PBE+rVV10L predicts that trigonal CaCdNi5Zn5 [No. 156] (remark: doubtful: it includes the strain energy of another functional's geometry) has an energy of mixing from Ca2Ni5Zn5 and Cd2Ni5Zn5 in the P-3m1 structure of 1.548 meV/atom.